Computed values

Zn2InAsTe2 [#156] / an optimally tuned hybrid (PBE-based) / tuned share of exact exchange at short range: 33.9 % / spread of the Wannier function that it's tuned on: 3.53 Å²